## SiO2 on Si(001) (model 2), Si dangling bond (backed by three Si, a model of the Pb1 centre) with added H near the interface, 1.1 Å into the Si from interface 2
hybrid DFT (HSE06) results
remark: one site in one model; a lower structure may be missing; this method missed its lab check
ΔE_rxn for passivation (ref. molecular H2, EF at Si midgap, neg. = exothermic): -1.04 eV